First-principles data

CaIn2 (P63/mmc), (11-20) surface, 4.9 Å film; DFT (r2SCAN) (remark: doubtful: it includes the strain energy of another functional's geometry); specific surface energy 0.8 J m⁻²
trigonal Y2CH2 (P-3m1), (11-20) slab, 7.3 Å thick; PET-OMAD-S (machine-learned potential); specific surface energy 1.6 J m⁻²
fluorite-type strontium fluoride, (111) slab, 9.9 Å thick; DFT (r2SCAN); specific surface energy 0.4 J m⁻² [experiment: surface energy 0.356 J/m² (single crystal, (111) face, cleavage)]
tetragonal Sr2MnO4 (I4/mmm), (001) slab, 12.5 Å thick; DFT (r2SCAN) (remark: not the ground state; doubtful: it includes the strain energy of another functional's geometry); specific surface energy 0.7 J m⁻²
tetragonal LaSi2NbO8 (I-4m2), (100) slab, 3.4 Å thick; DFT (PBEsol); specific surface energy 0.8 J m⁻²
rocksalt lithium chloride (Fm-3m), (001) slab, 10.2 Å thick; DFT (PBEsol); specific surface energy 0.2 J m⁻²
tetragonal Nb5CN4 (I4/m), (110) slab, 4.9 Å thick; DFT (r2SCAN) (remark: doubtful: it includes the strain energy of another functional's geometry); specific surface energy 1.9 J m⁻²
orthorhombic TaW2CN2 (Amm2), (010) slab, 13.2 Å thick; r2SCAN+rVV10 (remark: doubtful: it includes the strain energy of another functional's geometry); specific surface energy 3.0 J m⁻²
O3-type sodium chromium disulfide (R-3m), (11-20) slab, 5.3 Å thick; PET-OMat-S (machine-learned potential); specific surface energy 0.7 J m⁻²
TaWMo (Fmm2), (110) surface, 6.6 Å film; PET-OMat-S (machine-learned potential); specific surface energy 3.1 J m⁻²
monoclinic PtNiGe2 (P2_1/m), (010) slab, 3.6 Å thick; DFT-LDA; specific surface energy 1.5 J m⁻²
cubic aluminum nitride (Fm-3m), (001) slab, 10.1 Å thick; DFT (r2SCAN) (remark: doubtful: it includes the strain energy of another functional's geometry); specific surface energy 1.6 J m⁻²
AgInGe2O6 (R-3), (11-20) surface, 10.4 Å film; MACE-MPA-0 (machine-learned potential); specific surface energy 0.4 J m⁻²
Sc5AlN6 (C2/m), (100) surface, 20.1 Å film; PW91 (remark: doubtful: it includes the strain energy of another functional's geometry); specific surface energy 1.1 J m⁻²
ZrNF (F-43m), (110) surface, 5.5 Å film; SevenNet-0+D3(BJ) (machine-learned potential); specific surface energy 1.3 J m⁻²
rhombohedral CdGa4As4Se (R3m), (11-20) slab, 8.2 Å thick; DFT (PBE); specific surface energy 0.5 J m⁻²
rhombohedral MgPbSSe (R3m), (11-20) slab, 8.1 Å thick; DFT (PBE); specific surface energy 0.3 J m⁻²
HfO2 (P42/nmc), (100) surface, 5.4 Å film; MACE-MPA-0 (machine-learned potential); specific surface energy 1.6 J m⁻²
tetragonal Mg5S4Te (I-4m2), (100) slab, 6.2 Å thick; SevenNet-l3i5+D3(BJ) (machine-learned potential); specific surface energy 0.7 J m⁻²
B20 NiSi (P213), (001) surface, 4.5 Å film; DFT-LDA (remark: doubtful: it includes the strain energy of another functional's geometry); specific surface energy 1.5 J m⁻²
orthorhombic ZrTiNbN3 (Imm2), (010) slab, 8.8 Å thick; PET-MAD-S 1.6 (machine-learned potential); specific surface energy 1.2 J m⁻²
AgTlTe (Pnma), (010) surface, 4.8 Å film; MACE-MPA-0 (machine-learned potential); specific surface energy 0.1 J m⁻²
orthorhombic GeSiO4 (Pmn2_1), (010) slab, 8.7 Å thick; PBE+D3(BJ) (remark: doubtful: it includes the strain energy of another functional's geometry); specific surface energy 1.0 J m⁻²
hexagonal tantalum disilicide, (0001) slab, 4.4 Å thick; PET-OMat-S (machine-learned potential); specific surface energy 2.0 J m⁻²
α-strontium disilicide, (001) slab, 8.1 Å thick; PET-OMAD-S+D3(BJ) (machine-learned potential); specific surface energy 1.2 J m⁻²
Ga2AlAs3 (Imm2), (010) surface, 6.1 Å film; PBE+D3 (remark: doubtful: it includes the strain energy of another functional's geometry); specific surface energy 0.8 J m⁻²
tetragonal Sr2TiSnO6 (I4/m), (100) slab, 5.5 Å thick; DFT-LDA; specific surface energy 1.2 J m⁻²
tetragonal AuZr2 (I4/mmm), (001) slab, 5.7 Å thick; DFT-LDA; specific surface energy 2.4 J m⁻²
orthorhombic Ru5Si3 (Pbam), (100) slab, 5.2 Å thick; DFT-LDA; specific surface energy 2.9 J m⁻²
HfTiN2 (P4/mmm), (110) surface, 8.8 Å film; DFT (PBE) (remark: doubtful: it includes the strain energy of another functional's geometry); specific surface energy 1.3 J m⁻²
orthorhombic Ag3Al (Pmmn), (100) slab, 6.9 Å thick; EAM (force field); specific surface energy 0.9 J m⁻²
hexagonal ScNb (P-6m2), (11-20) slab, 7.7 Å thick; DFT (PBE); specific surface energy 1.4 J m⁻²